| Formula | Space group | Case | Theory | Result |
|---|---|---|---|---|
| NbO(PO4) | P4/n | (001) surface, ending in O (out of NbO) over Nb (out of NbO) and 4 O | r2SCAN | E_surf 0.41 J m-2 |
| In0.633Y0.367N | P63mc | random alloy | r2SCAN | mixing energy per atom (ΔE_mix) 58.4 meV/atom; interaction parameter Ω 0.503 eV per shared site; crystallographic density D_x 6.04 g/cm³; relative volume of mixing ΔV_mix/V_Vegard 1.0 % |